First-principles data

Compound  Symmetry  System  Theory  Remark  Result  expt.
Al13AsP10Se3  P3  -  DD-r2SCANH with spin-orbit coupling  -  DD-r2SCANH minimum direct gap minus fundamental gap 0.03 eV  -
O6 Si2 Zr1  P-31m, trigonal  -  r²SCAN  -  modulus of rigidity 151 GPa; elastic modulus 381 GPa  -
γ-dicalcium silicate  Pnma, orthorhombic  -  the study of doping limits (r2SCAN, against HSE06's band edges)  -  E_CBM − E_pin for n-type doping 0.00 eV; p-type doping limit above the VBM 0.61 eV  -
Al2O3  C2/c  (10-1) surface  r²SCAN  -  specific surface energy 1.59 J/m²  Al2O3 (phase not stated): mean surface energy 0.905 J/m² (polycrystal)
Ti7SnB12Sb  P3m1  -  r²SCAN  -  formation enthalpy -0.95 eV/atom  -
Co2 P1 Si1(210) surface  P21/c, monoclinic  spin-paired calculation  r²SCAN  -  specific surface energy 1.93 J/m²  -
TiMnAl2  P4/mmm  -  r²SCAN  the magnetic order is undecided  largest local moment 3.15 Bohr magnetons; saturation magnetization 0.60 T; magnitude of the spin polarisation of the Fermi-level density of states 30 %; energy of the lowest non-ferromagnetic order relative to the ferromagnetic state 1 meV per magnetic atom  -
Li8 N27 Ti18  P-31m, trigonal  -  r²SCAN  -  bulk elastic modulus 159 GPa  -
Cu1 Er1 O2  R-3m, rhombohedral  -  DD-r2SCANH  4f levels left out  theoretical band gap E_g 4.58 eV  -
CaF2-type nickel disilicide  -  H in an interstitial position  r²SCAN  -  interstitial hydrogen binding energy -1.75 eV; partial atomic volume of a single added H atom 1.0 Å³; total magnetic moment of the cell with one extra H atom relative to the pristine cell 0.00 Bohr magnetons  -
Bi2TeO6  P212121  -  HSE06  -  theoretical E_g (direct) 3.77 eV; ρ_calc 7.95 g cm⁻³  -
Cu2 Hf1 Ni1(100) surface  Pmmn, orthorhombic  spin-paired calculation  r²SCAN  -  work function 4.44 eV  -
Al26 B54 U1  P6/mmm, hexagonal  spin-paired calculation  r²SCAN  -  formation enthalpy -0.03 eV/atom  -
O2 Zr5(22-1) surface  C2/c, monoclinic  -  r²SCAN  -  work function 3.61 eV  -
Hf1 N2 Sr1  P63/mmc, hexagonal  -  r²SCAN  -  ρ_calc 8.62 g cm⁻³; decomposition energy (negative if stable) 13 meV atom⁻¹; cohesive energy (E_coh) 6.04 eV/atom  -
Cs1 I5 Th2  P-1, triclinic  -  r2SCAN+rVV10  -  formation enthalpy -1.33 eV/atom  -
Hf2ZrO6  P42/nmc  -  HSE06  -  static relative permittivity 71.6  -
Ir3 Pt9 Tm4  Pm-3m, cubic  B in an interstitial position  r²SCAN  4f moments left out  interstitial boron binding energy 2.49 eV; partial atomic volume of a single added B atom 7.7 Å³; total magnetic moment of the cell with one extra B atom relative to the pristine cell 0.00 Bohr magnetons  -
Al2 Ca3 O12 Si3  Ia-3d, cubic  -  r2SCAN+U, at the ground state's structure  -  estimated E_C − E_5d(Ce³⁺) 1.63 eV  -
double perovskite Sr2InTaO6(11-1) surface  -  -  r²SCAN  -  specific surface energy 1.28 J/m²  -
TiFeSb  P42/mmc  (100) surface  r²SCAN  -  specific surface energy 1.28 J/m²  -
Mg5 N7 W2  P-1, triclinic  spin-paired calculation  r²SCAN  -  volume per atom 10.1 Å³/atom  -
Cu1 H4 Mg1 O4  P21/c, monoclinic  -  r2SCAN+U+rVV10  -  theoretical band gap E_g 2.55 eV  -
Al1 Pt2 Zn1  I4/mmm, tetragonal  -  r²SCAN  -  volume per atom 14.2 Å³/atom  -